reaction Mo(CH2CHCH2)Cp(CO)2* → Mo(CH2CHCH2)(CO)2* + (Cp)* on Mo(110) precovered with 2.9 CH2CHCH2 per nm², 1.75 nm² cell by harmonic transition-state theory on RPBE//rev-vdW-DF2 (remark: the layer rearranges into a higher form than its reference, and a lower one may exist; the search may have missed a lower arrangement of the layer; a lower path may have been missed; only an estimate, as no saddle converged; may be too fast, as any rise to the separated fragments isn't counted; DFT didn't follow the whole path) => log10 of the reactive sticking probability at 300 °C, assuming no blocking by the layer -32.3
HCHO* → CH2* + O* on EtCp-precovered Ru(0001) (1.9 EtCp/nm²), 1.59 nm² cell by harmonic transition-state theory on r²SCAN+rVV10//rev-vdW-DF2 (remark: the same calculation in rev-vdW-DF2 missed its lab check on clean surfaces' barriers; any barrier to entering the layer is left out) => log10 of the reactive sticking probability at 300 °C, assuming no blocking by the layer 0.0
*N2H4 → *NH2NH + *H on CH2CHCH2*-precovered Rh(111), 3.0 CH2CHCH2* nm⁻², 1.01 nm² cell by harmonic transition-state theory on RPBE//rev-vdW-DF2 (remark: any barrier to entering the layer is left out) => log10 of the reactive sticking probability at 300 °C, assuming no blocking by the layer -11.6
O2* dissociation to 2 O* on CH2CHCH2/Ir(111) at a coverage of 1.9 CH2CHCH2/nm², 1.03 nm² cell by harmonic transition-state theory on r²SCAN+rVV10//rev-vdW-DF2 (remark: the same calculation in rev-vdW-DF2 missed its lab check on clean surfaces' barriers; any barrier to entering the layer is left out) => log10 of the reactive sticking probability at 300 °C, assuming no blocking by the layer 0.0
reaction HI* → H* + I* on Al-terminated θ-CuAl2(001) precovered with 13.7 O per nm², 1.46 nm² cell by harmonic transition-state theory on rev-vdW-DF2 (remark: this method missed its lab check on clean surfaces' barriers; the layer has a lower arrangement that the search missed; the barrier may be far too high, as the path may not begin at the reactant's lowest pose; the saddle has no imaginary mode on a rigid slab; the surface itself rearranges; counts from the reactant's rearranged layer; the top may be too high, as its layer is in a higher form than the reactant's; may include a further rebuilding of the surface; the saddle is mainly another motion than the bond's breaking) => log10 of the reactive sticking probability at 300 °C, assuming no blocking by the layer -11.9
surface reaction H2O_ad → OH_ad + H_ad on Si-terminated MoSi2(112) (tetragonal phase) in the presence of 7.3 coadsorbed O per nm², 1.24 nm² cell by harmonic transition-state theory on r²SCAN+rVV10//rev-vdW-DF2 (remark: the same calculation in rev-vdW-DF2 missed its lab check on clean surfaces' barriers; the layer has a lower arrangement that the search missed; the barrier may be too high, as the path starts above the reactants' lowest state; the surface itself rearranges; counts from the reactant's rearranged layer; the top may be too high, as its layer is in a higher form than the reactant's; may include a further rebuilding of the surface; any barrier to entering the layer is left out) => log10 of the reactive sticking probability at 300 °C, assuming no blocking by the layer -3.5
reaction Ni(acac)2* → Ni(acac)* + acac* on Al/Ni-terminated NiAl(110) precovered with 12.2 Al per nm², 1.64 nm² cell, acac: acetylacetonate by harmonic transition-state theory on optB88-vdW//rev-vdW-DF2 (remark: the same calculation in rev-vdW-DF2 missed its lab check on clean surfaces' barriers; the barrier may be far too high, as the path may not begin at the reactant's lowest pose; the saddle has no imaginary mode on a rigid slab; the saddle is mainly another motion than the bond's breaking; may be too fast, as any rise to the separated fragments isn't counted) => log10 of the probability of reaction per surface impingement from the gas at 300 °C 0.0